Calculated properties

moschelite (mercurous iodide) | BLYP+D3(BJ) (remark: doubtful: it relaxed to a cell whose proportions differ from the given one's by over 8%) | directional harmonic mean hole mass ⟨1/mh*⟩⁻¹: 0.353 mₑ
zinc-blende SiSn, uniaxially strained by +2% along [111] | rSCAN | directional harmonic mean hole mass ⟨1/mh*⟩⁻¹: 0.098 mₑ | E(ε) − E(0): 4.105 meV/atom | uniaxial stress (tension positive): 2.393 GPa
Li8S3O [Pm-3m], (001) in-plane biaxial strain of +2.25% | DFT-PBEsol (remark: doubtful) | directional harmonic mean hole mass ⟨1/mh*⟩⁻¹: 0.763 mₑ
HfTi3Se6S2, sheet, on the lattice of HfSn3Se6S2 | DFT-r2SCAN | directional harmonic mean hole mass ⟨1/mh*⟩⁻¹: 0.161 mₑ
In6AlP5As2 [R3m] | LAK | directional harmonic mean hole mass ⟨1/mh*⟩⁻¹: 0.258 mₑ
MgCdZn2S4 [P3m1] | revPBE+D3(BJ) | directional harmonic mean hole mass ⟨1/mh*⟩⁻¹: 0.666 mₑ
Pb2SnTiO6 [Pmm2] | DFT (LDA) (remark: doubtful) | directional harmonic mean hole mass ⟨1/mh*⟩⁻¹: 0.628 mₑ
Sc4Al3N7 [Immm] | DFT-PBEsol | directional harmonic mean hole mass ⟨1/mh*⟩⁻¹: 0.410 mₑ
GeSi2N4 [Pm], -3.6% equibiaxial strain in (100), other strain components zero | GFN1-xTB (tight binding) | directional harmonic mean hole mass ⟨1/mh*⟩⁻¹: 2.078 mₑ | E(ε) − E(0): 41.10 meV/atom | direction-averaged in-plane stress σip (positive for tension): -16.59 GPa
Ag2PbO2 (silver plumbite) [C2/c], uniaxially strained by -1% along [100] | WC (remark: doubtful) | directional harmonic mean hole mass ⟨1/mh*⟩⁻¹: 1.025 mₑ
β-silicon nitride, (11-20) in-plane biaxial strain of +0.75% | DFT-PBEsol | directional harmonic mean hole mass ⟨1/mh*⟩⁻¹: 1.002 mₑ | E(ε) − E(0): 1.649 meV/atom | direction-averaged in-plane stress σip (positive for tension): 3.471 GPa
SnSi2O6 [C2] | DFT-PBEsol (remark: doubtful) | directional harmonic mean hole mass ⟨1/mh*⟩⁻¹: 3.021 mₑ
NaHHf2O5 [Cm] | BLYP | directional harmonic mean hole mass ⟨1/mh*⟩⁻¹: 1.633 mₑ
InGaO3 [R32] | DFT-PBEsol (remark: doubtful) | directional harmonic mean hole mass ⟨1/mh*⟩⁻¹: 2.056 mₑ
Ba2HfPbO6 [P4/mmm] | DFT-PBEsol (remark: doubtful: the gap is so narrow that the bands may be inverted) | directional harmonic mean hole mass ⟨1/mh*⟩⁻¹: 1.443 mₑ
Zr4HfO10 [Immm], at a pressure of 6 GPa | DFT-r2SCAN (remark: doubtful) | directional harmonic mean hole mass ⟨1/mh*⟩⁻¹: 0.707 mₑ
ScGaAl2N4 [Pm], +4.5% equibiaxial strain in (010), other strain components zero | DFT-r2SCAN (remark: doubtful) | directional harmonic mean hole mass ⟨1/mh*⟩⁻¹: 1.351 mₑ
CHfSiO6 [P1], (100) in-plane biaxial strain of +2% | DFT-PBE | directional harmonic mean hole mass ⟨1/mh*⟩⁻¹: 2.574 mₑ
BaAl2ZrO6 [R32] | DFT-PBEsol | directional harmonic mean hole mass ⟨1/mh*⟩⁻¹: 1.022 mₑ
SnGeSi2O8 [Pm], at a pressure of 2.5 GPa | DFT-PBE | directional harmonic mean hole mass ⟨1/mh*⟩⁻¹: 1.447 mₑ
InGaAl2O6 [Cm] | DFT (LDA) | directional harmonic mean hole mass ⟨1/mh*⟩⁻¹: 1.029 mₑ
Sr2ZrTiO6 [P4/mmm] | PW91 (remark: doubtful) | directional harmonic mean hole mass ⟨1/mh*⟩⁻¹: 1.394 mₑ
LaSO [Cmce] | PBEsol+D3(BJ) (remark: doubtful) | directional harmonic mean hole mass ⟨1/mh*⟩⁻¹: 0.880 mₑ
ZnO (zinc oxide), uniaxially strained by -1% along [1-100] | PW91 | directional harmonic mean hole mass ⟨1/mh*⟩⁻¹: 0.475 mₑ | E(ε) − E(0): 0.348 meV/atom | uniaxial stress (tension positive): -1.005 GPa [observed: unstrained ZnO (wurtzite, P63mc): hole mass = 0.59 m_e]